Calculations on Ru₃Ta (Pmm2, #25) (lattice fixed to that of CrRu₃) with MS-PBEl yield a calculated band-gap energy of 0.00 eV.
Calculations on C₁₃H₁₆Ru (P1̄, #2) (at p = 6 GPa) with HSE06+D3(BJ) (remark: doubtful: the cell isn't fully relaxed) yield a calculated band-gap energy of 4.22 eV.
With GW (G0W0 from r2SCAN), we obtain for Na₂SeS (P6₃mc, #186) (under biaxial strain of +0.8% in the (101̄0) plane) a calculated band-gap energy of 2.73 eV.
Calculations on GaPt₆Ge (I4̄2m, #121) (under biaxial strain of +1.6% in the (001) plane) with hybrid DFT (HSE06) yield a calculated band-gap energy of 0.00 eV.